Simulation summary

Q: What does r2SCAN give for cubic Nb₃Al₃C (Fd3̄m)?
A: The reflectance at a wavelength of 450 nm is 47 %, the reflectance at a wavelength of 550 nm is 51 %, the reflectance at a wavelength of 633 nm is 54 % and the reflectance at a wavelength of 650 nm is 54 %.

Q: What does r2SCAN give for orthorhombic Ho₂Au (Pnma)?
A: The reflectance at a wavelength of 450 nm is 45 %, the reflectance at a wavelength of 550 nm is 52 %, the reflectance at a wavelength of 633 nm is 54 % and the reflectance at a wavelength of 650 nm is 54 %.

Q: What does r2SCAN give for monoclinic Ni₈Ga₂Si (C2/m)?
A: The reflectance at a wavelength of 450 nm is 50 %, the reflectance at a wavelength of 550 nm is 59 %, the reflectance at a wavelength of 633 nm is 63 % and the reflectance at a wavelength of 650 nm is 64 %.

Q: What does r2SCAN give for ZrPd6Zn5 (Cmmm)?
A: The reflectance at a wavelength of 450 nm is 54 %, the reflectance at a wavelength of 550 nm is 55 %, the reflectance at a wavelength of 633 nm is 58 % and the reflectance at a wavelength of 650 nm is 57 %.

Q: What does r2SCAN give for Sr2PtSn3 (Fmmm)?
A: The reflectance at a wavelength of 450 nm is 42 %, the reflectance at a wavelength of 550 nm is 46 %, the reflectance at a wavelength of 633 nm is 48 % and the reflectance at a wavelength of 650 nm is 48 %.

Task: estimate the r2SCAN result for orthorhombic Pd₂AgAu₃ (Fddd).
Answer: reflectance at a wavelength of 450 nm 52 %, reflectance at a wavelength of 550 nm 55 %, reflectance at a wavelength of 633 nm 59 % and reflectance at a wavelength of 650 nm 60 %

Q: What does r2SCAN give for RbMo3Se3 (P63/m)?
A: The reflectance at a wavelength of 450 nm is 41 %, the reflectance at a wavelength of 550 nm is 37 %, the reflectance at a wavelength of 633 nm is 33 % and the reflectance at a wavelength of 650 nm is 33 %.

Q: What does r2SCAN give for monoclinic La₄RhPtAu₂ (P2/m)?
A: The reflectance at a wavelength of 450 nm is 39 %, the reflectance at a wavelength of 550 nm is 63 %, the reflectance at a wavelength of 633 nm is 76 % and the reflectance at a wavelength of 650 nm is 76 %.